Simulation summary

crystal & case & theory & remark & result \\
\hline
bare α-quartz SiO2(0001), closed by siloxane bridges & band of the N-C stretch of CH2 bonded to C and N (mixed with the N-C stretch of CH3 bonded to N; the highest in wavenumber of 3 such; 3 modes per cell) at the reacting site after the step Hf(NEtMe)4 → Hf(NEtMe)3* + NEtMe*, 1.4 nm² cell & r²SCAN+rVV10 & the product may have lower forms & average bond length for the stretching mode 1.455 angstrom; axial component of the bond's Cartesian interatomic force constant 19.0 eV/Å²; contribution of the assigned motion to the band 43 % \\
clean, 2×1-reconstructed (001) face of silicon & band of the antisymmetric Si-H stretch of SiH2 bonded to Cl and Ge (one mode per cell) at the reacting site after the step SiH3Cl(g) → SiH2Cl* + H* (at neighbouring atoms of two dimers in one row (bare Si and bare Ge)), computational cell 2.4 nm² in area & PBEsol & the product may have lower forms & average bond length for the stretching mode 1.497 angstrom \\
β-Si3N4(0001) covered with NH2 (6.0 nm⁻²) and NH (6.0 nm⁻²) & band of the N-H stretch of hydrogen-bonded NH2 bonded to Hf and Si (one mode per cell) at the reacting site before the step N-H* + N-HfCl3* → (N)2HfCl2* + HCl (earlier: HfCl4 binds at N-H and loses Cl as HCl), computational cell 1.5 nm² in area & r²SCAN+rVV10 & - & average bond length for the stretching mode 1.026 angstrom; axial component of the bond's Cartesian interatomic force constant 36.2 eV/Å²; H-bond length d(H···Cl) 2.21 angstrom \\
amorphous HfO2 with 6.7 OH per nm² & band of the O-H stretch of OH bonded to two Hf (one mode per cell) at the reacting site after the step O-H* + MoO2Cl2 → O-MoO2Cl* + HCl, 1.2 nm² cell & r²SCAN+rVV10 & one small patch, and a learned potential made the glass; the product may have lower forms & average bond length for the stretching mode 0.962 angstrom; axial component of the bond's Cartesian interatomic force constant 49.4 eV/Å² \\